Simulation summary

Within r2SCAN, an O atom (bonded to 2 In and 2 Zn; 2.61 Å from the defect) at an O vacancy with one H 2.1 Å away (charge -1; as H on metal; the missing O was bonded to 2 Ga and 1 Zn; the metals nearest to the vacant site are Ga at 1.6 Å, Zn at 1.9 Å, Ga at 1.9 Å, Ga at 2.7 Å and Zn at 3.4 Å) in a-In–Ga–Zn–O with cation ratio In:Ga:Zn = 2:1:1 (remark: such values missed their lab check; a learned potential made the glass; it may ionize in a larger cell; metals trap two of the electrons, and in HSE06 such forms are almost never as stable as charge +1) is found to have a quadrupole coupling C_Q of ¹⁷O of 1.82 MHz and a field-gradient asymmetry η of 0.32. Within PBEsol, substitutional Mo on the Au site at the 1/2⟨110⟩ 60° dislocation in Au [Fm-3m] (Burgers vector 1/2⟨110⟩, line along ⟨110⟩, glide plane (111), one defect per 8.7 Å of line) (remark: the same calculation in r2SCAN missed its lab check in other metals; only the best place tried, as it's hardly bound or is repelled) is found to have a binding energy to the dislocation (positive if they attract) of -0.05 eV. Within transition-state theory on rev-vdW-DF2//r2SCAN+rVV10, the reaction NH3(g) → NH2* + H* (dissociative adsorption; NH2 goes to the Ga atom and H to the N atom) at two bonded surface atoms (bare Ga and bare N) on clean GaN(10-10) surface with one substitutional magnesium atom at the nearest like top-layer site not directly bonded to the reacting site (1.32 nm² cell) (remark: r2SCAN+rVV10 missed its lab check on barriers; the adsorbed state is at another site) is found to have a log10 of the rate constant of crossing the barrier in s⁻¹ (from the adsorbed state, 700 °C) of 9.2, a log10 of the rate constant of crossing the barrier in s⁻¹ (from the adsorbed state, 900 °C) of 9.9 and a log10 of the rate constant of crossing the barrier in s⁻¹ (from the adsorbed state, 1100 °C) of 10.4. Within PBEsol on HSE06 geometries, Sb on N's site in wurtzite AlN [P63mc] (charge +1, spin 1/2, about C3v symmetry, nucleus: Sb with 4 Al at 2.39 to 2.55 Å, part of the defect and with the most spin) (remark: the isotropic part lacks core polarization; in a test radical the isotropic part was over 25% off the all-electron value) is found to have an isotropic ¹²¹Sb hyperfine coupling a of 209 MHz and an axial ¹²¹Sb hyperfine coupling b (A∥ = a + 2b) of 404 MHz. Al/Cu(110) (single adatom, 1.5% biaxial compression) was studied in transition-state theory on RPBE with r2SCAN+rVV10's prefactor (remark: not checked against measurements), where its rate per path of hopping in the second easiest direction (25 °C) equals 4.6e-05 s⁻¹, its rate per path of hopping in the second easiest direction (100 °C) equals 0.13 s⁻¹, its rate per path of hopping in the second easiest direction (250 °C) equals 1100 s⁻¹ and its rate per path of hopping in the second easiest direction (400 °C) equals 170000 s⁻¹. Within r2SCAN, Se on F's site in CaF2 [Fm-3m] is found to have a Bader charge of the Se atom (defect charge +5) of 2.32 e, a Bader charge of the Se atom (defect charge +3) of 1.15 e, a Bader charge of the Se atom (defect charge +2) of 0.53 e, a Bader charge of the Se atom (defect charge +1) of -0.06 e, a Bader charge of the Se atom (defect charge 0) of -0.65 e and a Bader charge of the Se atom (defect charge -1) of -1.29 e. Within PBEsol, the band of the bend of OH bonded to Si (the highest in wavenumber of 3 such; one mode per cell) at the reacting site after the step Hf-O-H* + ZnEt2 → Hf-O-ZnEt* + C2H6 (earlier: HfCl4 binds at O-H and loses Cl as HCl, then H2O replaces the grafted group's Cl with OH, releasing HCl (three times)) on SiO$_{2}$(101) (α-cristobalite, 4.9 single silanols/nm²) (1.6 nm² cell) (remark: not checked against measurements; another conformer than in r2SCAN+rVV10; the product may have lower forms; rough, from few k-points) is found to have an infrared intensity (per cell, summed over both in-plane directions) of 3.9 km/mol. A Zn atom (with a share of the trapped electrons; neighbours O at 2.02, 2.03 and 2.24 Å; nearest metal Zn at 2.45 Å; 3.75 Å from the defect) at interstitial H (charge -1; as a hydroxyl; nearest metals Ga at 2.4 Å, Zn at 2.6 Å, Zn at 2.7 Å, Zn at 2.8 Å and Zn at 2.8 Å) in a-Ga-Zn-O (cation ratio Ga:Zn = 1:5) was studied in LAK on r2SCAN geometries (remark: such values missed their lab check; a learned potential made the glass; metals trap two of the electrons, and in HSE06 such forms are almost never as stable as charge +1; includes a lasting rearrangement of the glass), where its quadrupole coupling C_Q of ⁶⁷Zn equals 22.0 MHz and its field-gradient asymmetry η equals 0.55. A gain peak (mostly the symmetric C-H stretch of CH3 bonded to In) in the infrared difference spectrum (after less before, reacting groups only, field normal to the surface, 20 cm-1 line width) of the step InMe3 → InMe2* + Me* on Ru(0001), with a quarter layer of O in hcp hollows (2×2) (1.0 nm² cell) was studied in r2SCAN+rVV10 (remark: not checked against measurements; the product may have lower forms), where its infrared intensity gained (per cell, as that of one line of the same height) equals 1.3 km/mol. Within RPBE on rescaled r2SCAN geometries, a free-standing wire, 0.78 nm across and running along [100], of TiSi$_{2}$ [Cmcm] (12 atoms per repeat, as Ti4Si8) is found to have a largest atomic magnetic moment of 0.63 μB, a lowest atomic magnetic moment (negative if opposed to the largest) of -0.20 μB and a net sum of the atomic magnetic moments (per 12-atom cell) of 0.20 μB. Within r2SCAN, an O atom (bonded to 4 In; 2.90 Å from the defect) at interstitial H (charge -1; as a hydroxyl; nearest metals In at 2.5 Å, In at 2.6 Å, In at 2.8 Å, In at 2.9 Å and In at 3.0 Å) in In$_{2}$O$_{3}$ (amorphous) (remark: such values missed their lab check; a learned potential made the glass; it may ionize in a larger cell; metals trap two of the electrons, and in HSE06 such forms are almost never as stable as charge +1; includes a lasting rearrangement of the glass; the sign means little, as η is near 1) is found to have a quadrupole coupling C_Q of ¹⁷O of -1.92 MHz and a field-gradient asymmetry η of 0.98. An ordered monolayer of the alcohol C4H10O (R-OH → RO* + H*, R = butyl, H* on a surface anion) on ZrO$_{2}$(-111) (monoclinic, clean surface) (2.25 molecules per nm², 1 per cell) was studied in rev-vdW-DF2, where its number of gauche bonds in the tails equals 0 per cell, its mean number of bonds to the surface equals 1 per molecule and its bond length from the molecule's O to the surface's Zr equals 2.05 Å. Within HSE06 ΔSCF on r2SCAN geometries, an In atom (neighbours O at 2.08, 2.10, 2.16 and 2.17 Å; H at 1.89 Å; nearest metal Ga at 3.22 Å; 1.89 Å from the defect) at two interstitial H from a split H2 (charge 0; as one H on metal and a hydroxyl; the metals nearest to either H are In at 1.9 Å, In at 2.0 Å, In at 2.5 Å, In at 2.6 Å and In at 2.7 Å) in amorphous In-Ga-Zn oxide (In:Ga:Zn = 10:1:1) (remark: not checked against measurements; a learned potential made the glass) is found to have a core-level In 3d binding-energy shift (relative to its element's mean in the defect-free film) of 0.14 eV. Ta migration in bulk fcc Ir was studied in RPBE (remark: the same calculation in r2SCAN missed its lab check), where its activation energy including any defect formation equals 4.11 eV. Within optB88-vdW//rev-vdW-DF2, the reaction Ni(CH2CHCH2)(Cp)* → Ni(cyclo[CCHCHCHCH])(CH2CHCH2)* + H* on Al-terminated NiAl(100) (remark: this method puts whole depositions too far uphill; an adsorbate's ring lies on the surface, and has nearly left its metal) is found to have a reaction energy (each species adsorbed separately) of -0.47 eV. The reaction La-O + CH3OH → La-OCH3 + H-O of one molecule with one La-O bond in amorphous LaAlO3 (at one 2.33 Å bond picked as typical, with the attacked La bonded to 7 O, and the leaving O to 1 Al and 2 La at angles of 98° and 131° to the bond) was studied in transition-state theory on r2SCAN+rVV10 (remark: not checked against measurements; a learned potential made the glass; other bonds change too; the attacked bond doesn't fully break; a higher saddle may lie on the way; no tunnelling or back reaction), where its log10 of the prefactor in s⁻¹ (including the zero-point term, 25 °C) equals 13.6, its log10 of the prefactor in s⁻¹ (including the zero-point term, 400 °C) equals 13.2 and its log10 of the prefactor in s⁻¹ (including the zero-point term, 900 °C) equals 13.1.